According to DFT-HSE06, intermetallic SrAu₅Ga (space group I4̄m2) has a computed bandgap of 0.00 eV.

At the r²SCAN+rVV10 level, C₁₄H₈O₂N₂Br₂ (space group P1̄) shows a computed bandgap of 0.90 eV.

According to DFT-HSE06, C18H8N2 (space group P21/c) has a computed bandgap of 2.67 eV.

According to DFT-HSE06, the silver bismuth fluoride Ag₃BiF₈ (space group P2) has a computed bandgap of 0.57 eV.

According to GW (G0W0 from r²SCAN), BaSnF4 (space group P4/nmm) has a computed bandgap of 5.83 eV.

At the DFT-HSE06 level, Na₂OHI (space group P2₁/m) shows a computed bandgap of 3.87 eV.

According to DFT-HSE06, SmTlGeBr₆ (space group P312) (remark: 4f levels left out) has a computed bandgap of 3.88 eV.

At the r²SCAN+rVV10 level, C40H24N6O8Zn2 (space group P-1) shows a computed bandgap of 2.91 eV.

At the DFT-r2SCAN level, intermetallic GdNiIn (space group P6̄2m) shows a computed bandgap of 0.00 eV.

At the DFT-HSE06 level, C₂₀H₁₂B₂Br₂ (space group P2₁/c) shows a computed bandgap of 2.59 eV.

At the DFT-HSE06 level, the potassium thallium uranium sulfide KTl₃U₂S₆ (space group C2/m) shows a computed bandgap of 1.94 eV.

According to DFT-HSE06, the gadolinium ytterbium selenide GdYbSe₃ (space group Cmcm) has a computed bandgap of 0.97 eV.

At the DFT-HSE06 level, Tl3CeBr6 (space group P21/c) shows a computed bandgap of 4.34 eV.

At the DFT-HSE06 level, Ba3TaN3Cl2 (space group P63cm) shows a computed bandgap of 2.96 eV.

At the DFT-HSE06 level, the europium hafnium oxide EuHfO₃ (space group Imma) shows a computed bandgap of 2.18 eV.

At the r²SCAN+rVV10 level, CsZnSnCl5 (space group C2/c) shows a computed bandgap of 2.66 eV.

At the DFT-HSE06 level, C16H10CuN12 (space group P-1) shows a computed bandgap of 3.53 eV.

At the DFT-HSE06 level, Ba3ScRu2O9 (space group P-3m1) shows a computed bandgap of 0.00 eV.

According to DFT-HSE06, intermetallic ScRh₃ (space group P6₃/mmc) has a computed bandgap of 0.00 eV.

At the DFT-HSE06 level, NaBa2Ni3O6 (space group C2/m) shows a computed bandgap of 1.90 eV.

According to DFT-HSE06, the potassium iron neptunium oxide K₄FeNp₃O₁₂ (space group Im3̄m) has a computed bandgap of 1.82 eV.

At the DFT-r2SCAN level, intermetallic SrIn (space group Cmcm) shows a computed bandgap of 0.00 eV.

According to DFT-r2SCAN, intermetallic SrCaGa₂ (space group Amm2) has a computed bandgap of 0.00 eV.

At the DFT-HSE06 level, cadmium zinc thiocyanate (space group I4̄) shows a computed bandgap of 4.68 eV.